crystal & symmetry & case & method & ΔE relative to the B1 phase [meV per atom] \\
\hline
bismuth monotelluride (BiTe) & P6$_{3}$/mmc, No. 194 & - & RPA@r2SCAN & 23.72 \\
sphalerite zinc monoselenide & - & initial space group R3m & r²SCAN & -318.6 \\